Computed values

Compound  Symmetry  Case  Functional  Remark  Electron band mass [m0]
YInAlN<sub>3</sub>  P3m1, trigonal  -  DFT-PBEsol  -  0.43
Sr<sub>2</sub>ZrSnO<sub>6</sub>  P4/m, tetragonal  -  DFT-PBEsol  -  0.44
Cu<sub>6</sub>TaNbS<sub>8</sub>  P-42m, tetragonal  -  DFT-PBEsol  doubtful  1.25
LaLu<sub>2</sub>SbO<sub>6</sub>  R32, rhombohedral  -  DFT-r2SCAN  -  0.58
Ba2YInSe5  Cmc21  -  DFT-r2SCAN  -  0.25
zirconium titanate  P2/c, monoclinic  -  BLYP  -  0.69
zirconium germanate  Pmn2<sub>1</sub>, orthorhombic  -  DFT-PBE  -  0.38
lead zirconium oxide  Pm-3m, cubic  same cell size and shape as PbTiO<sub>3</sub>  optB88-vdW  -  0.26
BiAlSe3  R3c  -  PBE+D3(BJ)  -  0.38
titanium orthosilicate  P2/c, monoclinic  8 GPa  SCAN  doubtful  2.31
sodium antimonate  R-3, rhombohedral  same cell size and shape as NaBiO<sub>3</sub>  DFT-PBEsol  -  0.36
delafossite CuTaN2  R-3m  +1.6% biaxial strain in the (10-10) plane  RPBE+U  doubtful  0.42